First-principles data

Q: What does HSEsol give for SrAg15ZnGa8Al7Se32 in P-4?
A: The energy of formation is -0.68 eV/atom.

Q: What does r²SCAN give for Cu3 Na1 O6 Sn2 in C2/m?
A: The bulk modulus is 117 GPa.

Task: estimate the r²SCAN result for the Ba5 O4 Te1 (131) surface in Cmcm.
Answer: surface energy 0.40 J/m2

Q: What does GGA-PBEsol give for Ba1 Bi4 Hf4 O18 Rb6 in P2/m?
A: The energy of formation is -2.25 eV/atom.

Q: What does r²SCAN+rVV10 give for P8 Sb1 in C2/m?
A: The energy of formation is 0.04 eV/atom.

Task: estimate the r²SCAN result for Fe4 Ge1 Ni15 in Cm.
Answer: density 8.94 g/cm³, energy above competing phases 36 meV/atom, cohesive energy 4.73 eV/atom and states at Fermi level 0.61 per eV per atom

Q: What does r²SCAN give for LiCuAl2S4 in I-4?
A: The volume is 18.9 Å³/atom.

Task: estimate the r²SCAN+rVV10 result for PbSnTe2 in P4/mmm.
Answer: volume 33.0 Å³/atom

Q: What does optB86b-vdW give for InIrS3 in R3m?
A: The density is 6.38 g/cm³ and the energy above competing phases is 89 meV/atom.

Task: estimate the r²SCAN result for Ge3 La2 Ru3 in P4/nmm.
Answer: computed band gap 0.00 eV

Q: What does r²SCAN give for Br7 Cu2 H4 Mg2 N1 in Pc?
A: The volume is 22.2 Å³/atom.

Q: What does r²SCAN+rVV10 give for Co1 Th1 in R-3m?
A: The bulk modulus is 48 GPa.